PbLuO2F (Pnma) / r2SCAN+rVV10 / enthalpy of formation -3.00 eV/atom
LiScTiO4 (Pmc21) / DFT (r2SCAN) / ρ$_{calc}$ 3.60 g/cc / energy above the lowest-energy combination of other phases 33 meV/atom / cohesive energy E$_{c}$ 6.37 eV/atom
BaBeTiO4 (P-3) / DFT (r2SCAN) / cell volume per atom 14.1 Å³ per atom
RbScSe2 (R-3m) / DFT (PBE) / enthalpy of formation -1.59 eV/atom
O3 Ti1 V1 (R3c) / r2SCAN+U / weak magnetic polarization (μ0M) 4.7 mT
BaCu2Zn3 (Cmcm) / DFT (r2SCAN) / theoretical bandgap 0.00 eV
Cl1 Cu1 (P$\bar{4}$3m) / r2SCAN+rVV10 / ρ$_{calc}$ 4.46 g/cc / cohesive energy E$_{c}$ 3.27 eV/atom [experimental value: Cl1 Cu1 (F-43m): cohesive energy = 596 kJ/mol (heats of formation); Cl1 Cu1 (γ, zincblende, F-43m): density = 4.14 g/cm³]
P4 Ru1 Si4 (P1) / DFT (r2SCAN) / ρ$_{calc}$ 3.70 g/cc / energy above the lowest-energy combination of other phases -76 meV/atom / cohesive energy E$_{c}$ 4.69 eV/atom
Li1 Lu1 O2 (Pmmn) / PBEsol, harmonic / lowest Γ-point optical phonon frequency (PBEsol, negative if imaginary) 92 cm^-1 / highest zone-centre vibrational frequency in PBEsol neglecting LO–TO splitting 554 cm^-1 / lowest cell-doubling zone-boundary phonon frequency from PBEsol (imaginary frequencies given as negative) 42 cm^-1 / most negative imaginary-mode wavenumber calculated with the PBEsol functional (0 if none) 0 cm^-1 / ω$_{max}$ (PBEsol phonons) 657 cm^-1 / PBEsol mean phonon frequency ⟨ω⟩ 310 cm^-1
B1 Ba1 C1 O6 Sc1 (R3c) / DFT (r2SCAN) / cell volume per atom 12.9 Å³ per atom
Cu4 Li4 Mn1 P1 (P4/n) / DFT (r2SCAN) / cell volume per atom 12.9 Å³ per atom
Co1 Ga1 Mn3 (P2$_{1}$3) / DFT (r2SCAN) / ρ$_{calc}$ 7.31 g/cc / cohesive energy E$_{c}$ 3.60 eV/atom / Fermi-level density of states 0.34 per eV per atom